Calculated properties

crystal; symmetry; method; result; experiment
Zr3O7; P-1; r2SCAN+rVV10; "density 5.50 g cm⁻³; E_hull (compound itself excluded from the hull) 68 meV per atom; energy of cohesion 7.15 eV atom⁻¹"; -
Y2GeS; I41/amd; r2SCAN+rVV10; "density 5.05 g cm⁻³; E_hull (compound itself excluded from the hull) -21 meV per atom; energy of cohesion 5.71 eV atom⁻¹; Fermi-level density of states 0.14 per eV per atom"; -
AlPO4; Pnma; DFT-r2SCAN; "density 3.41 g cm⁻³; E_hull (compound itself excluded from the hull) 61 meV per atom; energy of cohesion 5.86 eV atom⁻¹"; AlPO4 (berlinite, P3121): density 2.57 g/cm³
La3NiGe2; Pnma; DFT-r2SCAN; "density 6.52 g cm⁻³; E_hull (compound itself excluded from the hull) 2 meV per atom; energy of cohesion 4.85 eV atom⁻¹; Fermi-level density of states 0.37 per eV per atom"; -